Calculated properties

Calculations on monoclinic InSc₄B₂N₇ (space group Cm) with PBE yield a shortest bond length from B to its first coordination sphere of 1.380 Å and a longest B–X distance (X = first-shell neighbor) of 1.420 Å.
Calculations on B6N3AsP2 (space group Cm) with PBEsol yield a shortest bond length from B to its first coordination sphere of 1.559 Å and a longest B–X distance (X = first-shell neighbor) of 1.907 Å.